CsYO2 (space group P6_3/mmc, #194) by DFT-r2SCAN => average net Bader charge per Cs atom 0.78 e, average net Bader charge per Y atom 2.18 e, average net Bader charge per O atom -1.48 e
Ba2SrBi2 (space group P4/mbm, #127) by r²SCAN+rVV10 => average net Bader charge per Ba atom 1.19 e, average net Bader charge per Sr atom 1.28 e, average net Bader charge per Bi atom -1.83 e